DFT results

r2SCAN+rVV10 gives CsCu3S4 (I-42m, #121) a ΔH_f of -0.41 eV atom⁻¹.
r2SCAN+rVV10 predicts that ordered CoSb1.5As0.5 (P21, #4) has a ΔH_f of -0.15 eV atom⁻¹.